Within r²SCAN+rVV10, rock salt-type GaN:Er (4.17% of cations) (zero pressure, one Ga46Er2N48 SQS) (remark: this method missed its lab check) is found to have a total energy difference with respect to the wurtzite phase of 820.9 meV per formula unit.

Within PBEsol, vacancy-compensated Si-doped zinc-blende Al0.75Sc0.25N (Si on 18.8% and vacancies on 6.25% of cation sites) (zero pressure, one Al24Sc12Si9N48 SQS) (remark: not checked against measurements) is found to have a total energy difference with respect to the wurtzite phase of 63.8 meV per formula unit.

Within PBEsol, cubic zinc-blende AlN with 4.17% of the cations substituted by Ca and 4.17% by Si (zero pressure, one Al44Ca2Si2N48 SQS) (remark: not checked against measurements) is found to have a total energy difference with respect to the wurtzite phase of 58.6 meV per formula unit.

Within r2SCAN, cubic zinc-blende AlN with 12.5% of the cations substituted by Zn and 12.5% by Ti (zero pressure, one Al36Zn6Ti6N48 SQS) (remark: not checked against measurements) is found to have a total energy difference with respect to the wurtzite phase of 12.9 meV per formula unit.

zinc blende ZnO with uncompensated vacancies on 2.08% of the O sites (relaxed lattice, Zn48O47 simulation cell) was studied in PBEsol (remark: not checked against measurements), where its total energy difference with respect to the wurtzite phase equals 12.2 meV per formula unit.

GaN:Mg,Ti (12.5 and 12.5 cat%, respectively), layered hexagonal structure with the layers fixed flat (zero pressure, one Ga36Mg6Ti6N48 SQS) was studied in PBEsol (remark: not checked against measurements), where its total energy difference with respect to the wurtzite phase equals 274.0 meV per formula unit.

Within r2SCAN, rock salt AlN with Yb on 4.17% of the cation sites (stress-free, one quasi-random Al46Yb2N48 cell) (remark: the same calculation in r2SCAN+rVV10 missed its lab check) is found to have a total energy difference with respect to the wurtzite phase of 359.3 meV per formula unit.

Within PBEsol, rock salt GaN with Sc on 50% of the cation sites (stress-free, one quasi-random Ga24Sc24N48 cell) (remark: the same calculation in r2SCAN+rVV10 missed its lab check) is found to have a total energy difference with respect to the wurtzite phase of 59.1 meV per formula unit.

Gd-doped layered hexagonal AlN (41.7% of cation sites, layers held flat) (zero pressure, one Al28Gd20N48 SQS) was studied in HSE06 on r²SCAN+rVV10 geometries (remark: not checked against measurements), where its total energy difference with respect to the wurtzite phase equals 190.1 meV per formula unit.

cubic zinc-blende GaN with 25% of the cations substituted by B (zero pressure, one Ga36B12N48 SQS) was studied in r2SCAN (remark: not checked against measurements), where its total energy difference with respect to the wurtzite phase equals 14.2 meV per formula unit.

rock salt-type AlN:Sc (12.5% of cations) (zero pressure, one Al42Sc6N48 SQS) was studied in LDA (remark: the same calculation in r2SCAN+rVV10 missed its lab check), where its total energy difference with respect to the wurtzite phase equals 120.9 meV per formula unit.

Within r2SCAN, cubic zinc-blende AlN with 20.8% of the cations substituted by Sc (zero pressure, one Al38Sc10N48 SQS) (remark: not checked against measurements) is found to have a total energy difference with respect to the wurtzite phase of 88.7 meV per formula unit.

layered hexagonal (held flat) Al0.83Sc0.17N with Gd on 2.08% of the cation sites (stress-free, one quasi-random Al39Sc8GdN48 cell) was studied in HSE06 on r²SCAN+rVV10 geometries (remark: not checked against measurements), where its total energy difference with respect to the wurtzite phase equals 150.0 meV per formula unit.

Within HSE06 on r²SCAN+rVV10 geometries, zinc-blende Al0.75Sc0.25N co-doped with 4.17% Mg on the cation sublattice and 4.17% O on the anion sublattice (zero pressure, one Al34Sc12Mg2N46O2 SQS) (remark: not checked against measurements) is found to have a total energy difference with respect to the wurtzite phase of 108.5 meV per formula unit.

Within r²SCAN+rVV10, Y-doped layered hexagonal Al0.75Sc0.25N (4.17% of cation sites, layers held flat) (zero pressure, one Al34Sc12Y2N48 SQS) (remark: not checked against measurements) is found to have a total energy difference with respect to the wurtzite phase of 129.9 meV per formula unit.

Within PBEsol, halite-structured Al0.67Sc0.33N with a cation-site Mg occupancy of 6.25% and compensating nitrogen vacancies making up 2.08% of the N sublattice (zero pressure, one Al29Sc16Mg3N47 SQS) (remark: the same calculation in r2SCAN+rVV10 missed its lab check) is found to have a total energy difference with respect to the wurtzite phase of -8.7 meV per formula unit.